Calculated properties

According to RPBE, B2 Ir2 La1 (111) [Fddd, #70] has a ΔE_C (RPBE) of 2.22 eV.
According to RPBE, C4 Cu1 Nd2 Ni1 (111) [Pmm2, #25] has a ΔE_C (RPBE) of 2.43 eV.